Simulation summary

- amorphous HfO2 with 6.7 F per nm², C atom (bonded to 3 H and Al; C-Al 1.99 Å) of intact adsorbed AlMe3, coverage 0.84 per nm²: PBEsol ΔSCF on r2SCAN+rVV10 geometries (remark: its lab check passed, but had no case like this; one small patch, and a learned potential made the glass; the surface is metastable, as it has a lower form) C 1s binding energy (referenced to the vacuum level of the adsorbate-free surface, calibrated to one measured line) 288.78 eV